With r2SCAN on HSE06 geometries, we obtain for N_O–Zn_Sn in rutile SnO2 (space group P42/mnm) (charge +2, spin 1/2, about C1 symmetry, nucleus: O with 1 N at 1.36 Å and 2 Sn at 2.21 to 2.26 Å, 1.36 Å from the atom with the most spin) a quadrupolar coupling constant χ of oxygen-17 of -12.1 MHz and a spin-up minus spin-down electron count in the atom's Voronoi cell of 0.083 electrons.
With HISS, we obtain for a silicon dangling bond back-bonded to three oxygen atoms near the interface of SiO2 with Si(001) (3.1 Å into the amorphous SiO2 from interface 1, total charge 0, reaction: Si• + HF → Si-F + H) (remark: one path at one site in one model; the products have a lower arrangement; not checked against measurements) a backward barrier of 1.91 eV and an energy difference between final and initial states, E_f − Ei of -0.88 eV.
Calculations on the point defect Ni_Zr in monoclinic ZrO2 (space group P21/c) (charge 0, spin 1, about C1 symmetry, nucleus: O with 1 Ni at 1.86 Å and 2 Zr at 2.07 to 2.08 Å, 1.86 Å from the atom with the most spin) with HSE06 (remark: a lower, rearranged state exists) yield an isotropic ¹⁷O hyperfine constant A_iso of -2.16 MHz, an anisotropic ¹⁷O hyperfine coupling constant b (A∥ = a + 2b) of 4.71 MHz, a quadrupolar coupling constant χ of oxygen-17 of -6.26 MHz, an asymmetry parameter η of 0.27, a spin-up minus spin-down electron count in the atom's Voronoi cell of -0.057 electrons and a p-orbital spin population in the atom's PAW sphere of -0.050 electrons.
With r2SCAN+rVV10, we obtain for Al/Si co-doped o-HfO2 (nonpolar Pbcn, 12.5 cation% Al, 6.25 cation% Si, 3.12% of O sites vacant for charge compensation) (stress-free, one quasi-random Hf26Al4Si2O62 cell) (remark: not checked against measurements) a ΔE relative to the polar Pca2_1 phase of -25.4 meV per formula unit.
With ωB97M-V//ωB97X-D3(BJ), we obtain for the gas-phase dissociative electron attachment e⁻ + SbMe2Ph → SbMe2 + Ph⁻ (remark: not checked against measurements) a thermochemical threshold at 0 K of 1.84 eV.
With G0W0@ωB97X-D3(BJ)//ωB97X-D3(BJ), we obtain for gaseous Ru(CO)3(NMe3) (name: tricarbonyl(trimethylamine)ruthenium) (remark: not checked against measurements) an EB of occupied level 7 (numbered from the HOMO, degenerate levels grouped) of 14.2 eV, an EB of occupied level 8 (numbered from the HOMO, degenerate levels grouped) of 14.5 eV, an EB of occupied level 9 (numbered from the HOMO, degenerate levels grouped) of 14.9 eV, an EB of occupied level 10 (numbered from the HOMO, degenerate levels grouped) of 14.9 eV, an EB of occupied level 11 (numbered from the HOMO, degenerate levels grouped) of 15.2 eV and an EB of occupied level 12 (numbered from the HOMO, degenerate levels grouped) of 17.0 eV.
Calculations on the reaction Ga* + 3 F* + 3 NH3(g) → Ga vacancy + Ga(NH2)3(g) + 3 HF(g) at a top Ga atom (originally bonded to 3 F and 2 O) on fluorinated β-Ga2O3(010), θ(F) = 11.6 nm⁻² (1.37 nm² cell) with HSE06-D3(BJ)//r2SCAN+rVV10 (remark: r2SCAN+rVV10 missed its lab check on which materials etch; the surface is metastable, as it has a lower form) yield an energy of the overall reaction per atom removed of 5.60 eV.
With r²SCAN, we obtain for substitutional S on the P site at the In-core undissociated 60° dislocation in cubic InP (space group F-43m) (Burgers vector 1/2⟨110⟩, line along ⟨110⟩, glide plane (111), core structure: glide set, with a 5/7 ring and a single period, one defect per 16.7 Å of line) a distance between S and its closest neighboring atom at the core, charge +1 of 2.58 Å, a Löwdin Q(S), core site, charge state +1 of -0.27 e, a core-centre distance of the minimum-energy site, charge +1 of 4.6 Å and an excess Voronoi cell volume in the defect-free core at its preferred segregation site (charge state +1) of -4.0 %.
Calculations on an O atom (in C4H10AlO; bonded to C and Al, and to Pt of the surface) of the adsorbed product of the step AlMe2(OiPr) → AlMe(OiPr)* + Me* on bare Pt(111) (coverage 0.94 per nm²) with RPBE ΔSCF on r2SCAN+rVV10 geometries (remark: not checked against measurements; the program warned about the relaxation's electronic state; the product may have lower forms) yield a core-level O 1s binding-energy shift (relative to O bonded to C and Al in gaseous AlMe2(OiPr), after adding the adsorbate-free surface's work function) of -0.62 eV.
Calculations on Co dissolved in cubic Au (space group Fm-3m) with PBEsol on r2SCAN geometries (remark: the same calculation in r2SCAN missed its lab check on differences between solutes) yield an equilibrium Ea for diffusion via vacancies, from the ground-state site of 1.55 eV.
With r2SCAN molecular dynamics, we obtain for the recoil ejection of AlH from the surface of initially bare Al(111), then modified (added H: 1.2 per nm²) (kick along the outward normal to the group AlH as a whole, which has 9 Al-Al and 2 H-Al bonds to the surface and whose Al lies 0.86 Å below the highest atom, 0.83 nm² cell at 0 K, one trajectory after a recoil of 4.734 eV) a rise in potential energy 9.24 fs into the simulation of 0.34 eV, a rise in potential energy 19.11 fs into the simulation of 0.80 eV, a rise in potential energy 29.6 fs into the simulation of 1.16 eV, a rise in potential energy 40.8 fs into the simulation of 1.68 eV, a rise in potential energy 52.83 fs into the simulation of 2.15 eV and a rise in potential energy 65.39 fs into the simulation of 2.86 eV.
With RPBE on rescaled PBEsol geometries, we obtain for the [01-1] step (for a miscut toward (111)) on the (211) surface of cubic W (space group Im-3m) (unreconstructed, one layer high, from the vicinal (855) surface with terraces 11.8 Å wide) (remark: such dipoles came out smaller than the few measured ones) a step-induced dipole moment μ per edge repeat (μ > 0 lowers the work function) of 0.158 D.
Calculations on the cleavage of the Si–N bond in the silicon nitride model cluster Si(NHSiH3)F2-NHSiH3 by aqueous OH⁻ in the presence of N(CH3)4⁺ (3 further explicit waters, etchant at 1 mol/L, its parts already together, associative path) with r2SCAN-D4/SMD//B3LYP-D4 (remark: this method missed its lab check; in ωB97M-V/SMD it lies below a neighboring minimum, so is no barrier from that side; the vibrations don't confirm a saddle) yield a Gibbs free energy difference ΔG at 25 °C of transition state 1 (Si-O formation accompanied by H transfer) with respect to the sum of the isolated reactants of 21.4 kJ/mol.
Calculations on CH3 adsorbed on Mo(110) precovered with 6.2 I per nm² (1.12 nm² cell) with optB88-vdW//rev-vdW-DF2 (remark: the same calculation in rev-vdW-DF2 missed its lab check on clean surfaces) yield an energy of adsorption (negative = exothermic) of -1.92 eV and a change in E_ads with respect to the pristine surface (positive = less strongly bound) of 0.66 eV.
With ωB97M-V/SMD//B3LYP-D4 with 12 explicit outer waters plus a DLPNO-CCSD(T) correction found without them, we obtain for the reaction of [Au(C2H3N3)(H2O)]⁺ with C2H3N3 in water to give [Au(C2H3N3)2]⁺ and H2O (ligand, in any protonation state: 1,2,4-triazole) (remark: the same calculation in ωB97M-V/SMD missed its lab check; the method's mean absolute error on like measurements is 2.3 log units) a log K for binding at 25 °C of 8.2.
Calculations on a Zn atom (neighbours O at 1.93, 1.94 and 1.96 Å; H at 1.68 Å; nearest metal Zn at 2.70 Å; 1.68 Å from the defect) at interstitial H (charge -1; as H on metal; nearest metals Zn at 1.7 Å, In at 1.9 Å, Zn at 2.2 Å, In at 2.5 Å and Zn at 2.9 Å) in non-crystalline In-Zn oxide of metal composition In:Zn = 1:3 with HSE06 on r2SCAN geometries (remark: such values missed their lab check; a learned potential made the glass; usually not the lowest form at this charge; the sign means little, as η is near 1) yield a C_Q (e²qQ/h) of ⁶⁷Zn of 19.0 MHz and an electric field gradient asymmetry parameter of 0.96.